DFT results

Compound	Symmetry	System	Method	Remark	Result
TlSm₃C	Pm3̄m, #221	n-type conduction	hybrid DFT (HSE06)	-	thermoelectric power at 300 K and a carrier density of 1e+18 cm⁻³ -7 uV/K; thermoelectric power at 300 K and a carrier density of 1e+19 cm⁻³ -16 uV/K; thermoelectric power at 300 K and a carrier density of 1e+20 cm⁻³ -72 uV/K; thermoelectric power at 300 K and a carrier density of 1e+21 cm⁻³ -40 uV/K
GaScSr₂O₅	Ima2, #46	substitutional Mg impurity at the Sc site (Mg_Sc), defect formation energy minimized over growth conditions	r²SCAN with HSE06 band edges	further charges may be stable	energy of formation for net charge 0 with the electron chemical potential at the VBM 1.04 eV
Y₂O₂CN₂	P6₃/mmc, #194	n-type conduction	HSE06 + spin-orbit coupling	-	(PF/τ)_max (600 K, abs(S) ≥ 100 μV/K) 11 ×10¹⁰ W/(m K² s)
PtMnBaO₆	P312, #149	-	DFT (r2SCAN)	-	rms displacement of Ba along c at 298 K 0.080 Å; rms displacement of Ba perpendicular to c at 298 K 0.105 Å; rms displacement of Mn along c at 298 K 0.086 Å; rms displacement of Mn perpendicular to c at 298 K 0.071 Å; rms displacement of Pt along c at 298 K 0.080 Å; rms displacement of Pt perpendicular to c at 298 K 0.066 Å
PbIn₄Sr₃	Cmcm, #63	n-type conduction	HSE06 + spin-orbit coupling	-	thermoelectric power at 300 K and a carrier density of 1e+18 cm⁻³ 3 uV/K; thermoelectric power at 300 K and a carrier density of 1e+19 cm⁻³ 3 uV/K
V₂Ba₃O₈	R3̄m, #166	vacant vanadium site (Va_V), defect formation energy minimized over growth conditions	r²SCAN with HSE06 band edges	-	energy of formation for net charge +1 with the electron chemical potential at the VBM 1.00 eV
ordered Mg₀.₂₅Cd₀.₇₅Te	I4̄2m, #121	substitutional Gd impurity at the Cd site (Gd_Cd), 4d position, fractional coordinates 0, 0.5, 0.25, optimal growth conditions for forming this defect	r²SCAN+rVV10 with HSE06 band edges	-	energy of formation for net charge +1 with the electron chemical potential at the VBM -0.03 eV; energy of formation for net charge 0 with the electron chemical potential at the VBM 1.96 eV
Nb/AlGaSb₂(001) Schottky junction	-	-	r²SCAN with HSE06 band edges	this method failed a lab check: a barrier's change between two contacts on one III–V crystal; this method failed a lab check: a barrier's change between two nitrides or other such compounds on Si or Ge	φBn 0.60 eV; φBp 0.25 eV